Calculated properties

According to rev-vdW-DF2, demicheleite-(Cl) (BiSCl) [Pnma] has a reciprocal of the direction-averaged inverse hole effective mass of 0.758 m₀.